Computed values

Formula	System	Method	Remark	Maximum total EI cross section [Å²]	Position of the maximum in the electron ionisation cross-section [eV]
gaseous SnCl3(OSiMe3)	name: trichloro(trimethylsiloxo)tin	binary-encounter-Bethe (BEB) theory on Hartree-Fock orbitals with an ωB97M-V threshold	not checked against measurements	24.1	74
gaseous RuI(CO)	name: carbonyliodoruthenium	binary-encounter-Bethe (BEB) theory on Hartree-Fock orbitals with an ωB97M-V threshold	not checked against measurements; Hartree-Fock's electronic state may differ from DFT's; a ground state's spin is unsure	13.0	66
gaseous BS	name: boron monosulfide	binary-encounter-Bethe (BEB) theory on Hartree-Fock orbitals with an ωB97M-V threshold	not checked against measurements	5.41	62
gaseous ZrCpF	name: (cyclopentadienyl)fluorozirconium	binary-encounter-Bethe (BEB) theory on Hartree-Fock orbitals with an ωB97M-V threshold	not checked against measurements; Hartree-Fock's electronic state may differ from DFT's	16.2	74
gaseous Si(CF3)F2	name: difluoro(trifluoromethyl)silicon	binary-encounter-Bethe (BEB) theory on Hartree-Fock orbitals with an ωB97M-V threshold	not checked against measurements	8.18	117
gaseous SnMe3Cl	name: chlorotrimethyltin	binary-encounter-Bethe (BEB) theory on Hartree-Fock orbitals with an ωB97M-V threshold	not checked against measurements	16.0	68
gaseous C2F3Br	name: bromotrifluoroethylene	binary-encounter-Bethe (BEB) theory on Hartree-Fock orbitals with an ωB97M-V threshold	not checked against measurements	9.13	94
gaseous SiI2	name: diiodosilylene	binary-encounter-Bethe (BEB) theory on Hartree-Fock orbitals with an ωB97M-V threshold	not checked against measurements	14.1	52
gaseous Ir(acac)(cod)	name: (acetylacetonato)(1,5-cyclooctadiene)iridium	binary-encounter-Bethe (BEB) theory on Hartree-Fock orbitals with an ωB97M-V threshold	not checked against measurements; Hartree-Fock's electronic state may differ from DFT's	39.8	77
gaseous GeMe3F	name: fluorotrimethylgermane	binary-encounter-Bethe (BEB) theory on Hartree-Fock orbitals with an ωB97M-V threshold	not checked against measurements	12.5	78
gaseous TaCl(NMe2)	name: chloro(dimethylamido)tantalum	binary-encounter-Bethe (BEB) theory on Hartree-Fock orbitals with an ωB97M-V threshold	not checked against measurements; Hartree-Fock's electronic state may differ from DFT's; a ground state's spin is unsure; spin-contaminated	16.0	70
gaseous AlCl2(NH2)	name: amidodichloroaluminium	binary-encounter-Bethe (BEB) theory on Hartree-Fock orbitals with an ωB97M-V threshold	not checked against measurements	11.1	71